First-principles data

IrTa₄ (#87) by HISS => mean atomic volume 17.0 Å^3/atom
aluminium monotelluride (#12) by rev-vdW-DF2 => mean atomic volume 31.4 Å^3/atom
Ag₅S₄Sb (#12), uniaxial strain ∥ [100]: -1% by MACE-MPA-0 (machine-learned potential) => strain-induced change in total energy 0.164 meV per atom, applied uniaxial stress (σ > 0 for tension) -0.172 GPa
CoPd₂PtS₆ (#148), fixed CoPd₂PtSe₆ cell by r2SCAN => density of states within about 0.2 eV of the Fermi energy 0.582 states/eV per atom